compound, space group, system, functional, remark, heat of solution without zero-point correction [eV], heat of solution with zero-point correction [eV]
TiAlN2, I41/amd, "P trapped at a vacancy of Ti, P next to 3 N, one Al atom moved from its own site to a site of Ti, including the vacancy's formation, P taken from P2 gas, removed Ti referred to the pure element", r2SCAN meta-GGA, not checked against measurements, 5.41, 5.46